AuScSe2 [P3m1] by PBEsol+U => mean electron mass 0.17 m_e
triclinic C10H14O4Pt [P-1, #2] by HSE06+D3 (remark: doubtful) => mean electron mass 2.55 m_e
tetragonal rubidium sodium technetium oxide RbNa2TcO4 [I-4, #82] by DFT-r2SCAN => mean electron mass 2.94 m_e
tetragonal CsMg4SbAs2 [P4/mmm, #123] by DFT (LDA) => mean electron mass 0.30 m_e